Calculated properties

Sr₂TeI₂ (C2/m, No. 12) was studied in rev-vdW-DF2, where its volume equals 41.7 Å³ per atom. Within PBEsol, Ta₈VMo₃ (I4mm, No. 107) is found to have a volume of 16.6 Å³ per atom.